## cubic Co (Fm-3m), solute element Al at the (111)-oriented free surface, surface: vicinal (332) (unreconstructed), step: B (close-packed, triangular microfacet), terrace width: 11.3 Å, coverage: 1 Al/7.3 Å of step, configuration: step-attached adatom
RPBE on rescaled PBEsol geometries results
atomic magnetic moment of aluminum: 0.0 Bohr magnetons